Calculated properties

Crystal	Symmetry	Case	Method	Remark	ΔE_f [eV per atom]	measured
In4P2NSb	Pmm2	-	DFT (PBE)	-	0.04	-
RuNi₃Si₄	R3	-	WC	doubtful: it includes the strain energy of another functional's geometry	-0.58	-
Hf₂ZrO₆	Immm	-	DFT (PBEsol)	-	-3.49	-
ScCu₂InO₄	C2/m	-	SevenNet-l3i5+D3(BJ) (machine-learned potential)	-	-1.75	-
zinc silicon nitride	P3m1	-	DFT (PBEsol)	doubtful	-0.56	-
BaCd2Sb2	P-3m1	-	DFT (PBE)	-	-0.56	-
PtNi₃	Cmmm	-	DFT (PBE)	doubtful: it includes the strain energy of another functional's geometry	-0.02	-
cubic perovskite magnesium metatitanate	-	-	DFT (PBE)	-	-2.52	MgTiO3 (geikelite, R-3): formation enthalpy = -1572.8 kJ/mol (298.15 K)
MgGe2Sn3O6	P4mm	-	vdW-DF-cx	doubtful: it includes the strain energy of another functional's geometry	-1.54	-
Al6P5As	Cm	-	optB88-vdW	-	-0.73	-
Si₂GeO₆	C2	-	DFT (PBEsol)	doubtful: it includes the strain energy of another functional's geometry	-2.46	-
Hf₅C₂N₃	I4/mmm	-	DFT-LDA	doubtful: it includes the strain energy of another functional's geometry	-1.91	-
titanium orthosilicate	R3m	-	DFT (PBE)	-	-2.90	-
CoPtSi₂	P4mm	-	r2SCAN meta-GGA	doubtful: it includes the strain energy of another functional's geometry	-0.40	-
cubic HfO2	Fm-3m	-	r2SCAN meta-GGA	doubtful: it includes the strain energy of another functional's geometry	-3.72	HfO2 (monoclinic, P21/c): formation enthalpy = -1144.7 kJ/mol (298 K)
BiSb₃Se₂Te₄	-	2D sheet	DFT (PBE)	-	-0.21	-
Ga₅AlAs₃Sb₃	P3m1	-	DFT-LDA	doubtful: it includes the strain energy of another functional's geometry	-0.18	-
PbVH8	Amm2	-	r2SCAN meta-GGA	not the ground state; doubtful: it includes the strain energy of another functional's geometry	0.33	-
In2GaPAs2	Imm2	-	DFT (PBE)	-	-0.25	-
AlBAs2	Amm2	-	r2SCAN+rVV10	doubtful: it includes the strain energy of another functional's geometry	0.33	-
MgCdSn₂P₄	I4̄	-	PET-OMat-S (machine-learned potential)	-	-0.22	-
CsInO₂	P6₃/mmc	-	MACE-MPA-0 (machine-learned potential)	-	-1.53	-
MoCoSi2	P4/mmm	-	DFT (PBE)	-	-0.23	-
Ti₈CN₇	Cmmm	-	DFT (PBEsol)	doubtful: it includes the strain energy of another functional's geometry	-2.08	-